## monoclinic hafnium oxide, In-La pair (In_Hf–La_Hf), charge -1, spin 1/2, about C1 symmetry, nucleus: O with 1 Hf at 2.06 Å, 1 In at 2.08 Å, 1 O at 2.12 Å and 1 La at 2.35 Å, 2.12 Å from the atom with the most spin
DD-PBE0 on HSE06 geometries results
remark: this charge is never the stable one
¹⁷O isotropic hyperfine coupling constant: -57.4 MHz
anisotropic part b of the ¹⁷O hyperfine interaction (A∥ = a_iso + 2b): -76.1 MHz
e²qQ/h for ¹⁷O: -7.19 MHz
spin density integrated over the atom's Voronoi cell: 0.462 electrons

## m-zirconia, Mg-N pair (Mg_Zr–N_O), charge 0, spin 1/2, on the O site with 3 Zr at a mean 2.09 Å, about C1 symmetry, nucleus: O with 1 N at 1.37 Å, 1 Mg at 2.16 Å and 1 Zr at 2.22 Å, 1.37 Å from the atom with the most spin
r2SCAN on HSE06 geometries results
remark: in a test radical the isotropic part was over 25% off the all-electron value
¹⁷O isotropic hyperfine coupling constant: -31.4 MHz
anisotropic part b of the ¹⁷O hyperfine interaction (A∥ = a_iso + 2b): -32.7 MHz

## corundum (alumina), Ir incorporated on the Al sublattice (Ir_Al), charge +1, spin 1/2, about C3 symmetry, nucleus: O with 4 Al at 1.81 to 1.98 Å, 3.82 Å from the atom with the most spin, mean of 3 alike
r2SCAN on HSE06 geometries results
remark: in a test radical the isotropic part was over 25% off the all-electron value
¹⁷O isotropic hyperfine coupling constant: -1.79 MHz
anisotropic part b of the ¹⁷O hyperfine interaction (A∥ = a_iso + 2b): -0.74 MHz

## ordered Hf0.5Zr0.5O2 (Pc), La-vacancy pair (La_Zr–V_O), polar orthorhombic phase, Hf and Zr in alternate (001) planes, charge 0, spin 1/2, on the O site with 1 Hf and 2 Zr at a mean 2.11 Å, about C1 symmetry, nucleus: O with 2 Zr at 2.13 to 2.27 Å and 2 Hf at 2.14 to 2.17 Å, 2.17 Å from the atom with the most spin
hybrid DFT (HSE06) results
¹⁷O isotropic hyperfine coupling constant: -9.64 MHz
anisotropic part b of the ¹⁷O hyperfine interaction (A∥ = a_iso + 2b): -1.06 MHz
e²qQ/h for ¹⁷O: -1.49 MHz
electric field gradient asymmetry parameter: 0.20
spin density integrated over the atom's Voronoi cell: 0.008 electrons
s-projected spin magnetization within the atom's PAW sphere: 0.001 electrons

## monoclinic gallium oxide, Li-Zn pair (Li_Ga–Zn_Ga), charge 0, spin 1/2, on the Ga site with 4 O at a mean 1.84 Å and the Ga site with 4 O at a mean 1.84 Å, about C1 symmetry, nucleus: O with 2 Ga at 1.85 to 1.96 Å and 1 Zn at 1.94 Å, 2.28 Å from the atom with the most spin
hybrid DFT (HSE06) results
¹⁷O isotropic hyperfine coupling constant: -80.8 MHz
anisotropic part b of the ¹⁷O hyperfine interaction (A∥ = a_iso + 2b): -53.4 MHz
e²qQ/h for ¹⁷O: 2.01 MHz
electric field gradient asymmetry parameter: 0.45
spin density integrated over the atom's Voronoi cell: 0.319 electrons
s-projected spin magnetization within the atom's PAW sphere: 0.012 electrons